Simulation summary

hexagonal Fe$_3$Co (P$\bar{6}$m2); PBEsol+DMFT at 600 K with a fixed double counting; spectral weight on magnetic ions normalised to the total at the poorer edge of the DMFT energy gap, assigned 0 if there is no gap or a broad band sets it 0.00 %
rhombohedral V$_3$MoO$_6$ (R3), double counting: fixed, bands: r2scan, kelvin: 600; r²SCAN+DMFT at 600 K with a fixed double counting; spectral weight on magnetic ions normalised to the total at the poorer edge of the DMFT energy gap, assigned 0 if there is no gap or a broad band sets it 0.00 %